First-principles data

compound	symmetry	case	method	result
TmKCl4	C2/c	-	r2SCAN+rVV10	shortest Tm–Cl bond length 2.52 Å; shortest K–Cl bond length 3.12 Å
Mg2Sc6CO	Fm-3m	-	r²SCAN	optical reflectivity R at 450 nm 44 %; optical reflectivity R at 550 nm 44 %; optical reflectivity R at 633 nm 46 %; optical reflectivity R at 650 nm 45 %
NaFe2Mo3O12	P-1	-	r2SCAN+U	modulus of elasticity in shear 21.7 GPa; Young's modulus of elasticity 56.0 GPa; Poisson's ratio (μ) 0.29; volumetric mass density 3.92 g/cc; bulk modulus B 37.6 GPa; Ranganathan–Ostoja-Starzewski anisotropy index 3.0
hexagonal potassium bismuthide	P6_3cm	-	r2SCAN+rVV10	electron band mass 0.12 m_0
Na3Tm2ScO6	C2/m	-	r2SCAN shifted to the HSE06 gap	static refractive index n(0) 1.81; ε∞ 3.27; index of refraction n for 589 nm light 1.84; birefringence Δn at long wavelengths 0.091; double refraction for 589 nm light 0.098; Abbe coefficient 43
AuPt3Ca4	P4/mmm	-	r²SCAN	shortest Ca–Pt bond length 3.00 Å; shortest Ca–Au bond length 3.07 Å
Pd3RhTe2	Ibam	-	r²SCAN	DOS at the Fermi level 0.71 per eV per atom
ZrTlLiSe3	P2_1/m	-	r2SCAN+rVV10 shifted to the HSE06 gap	calculated energy difference ΔE (absorption onset minus band gap) 0.34 eV; direct absorption onset at α = 10 μm⁻¹ 2.11 eV; coefficient of direct absorption for 589 nm light 9.4 per μm; ideal solar cell efficiency for a 0.5 μm thick absorber with direct absorption only 23.6 %
Sn2Ga9In	P4/mmm	-	r²SCAN	ρλ along the worst axis 14.8 ×10⁻¹⁶ Ω m²
SnIrP	P2_1/c	193Ir Mössbauer resonance	r²SCAN	Ir IS vs. Ir metal 0.21 mm/s
AuTlI6	P-1	-	r2SCAN+rVV10	E_hull 14 meV/atom; cohesive energy of the solid 2.07 eV per atom; volumetric mass density 6.06 g/cc; formation energy per atom including spin-orbit coupling -0.181 eV per atom
V3Bi3Sr2O14	P-1	-	HSE	calculated Eg (direct) 4.27 eV; calculated band-gap energy (incl. SOC) 3.97 eV; calculated smallest same-k valence-to-conduction gap with SOC 4.06 eV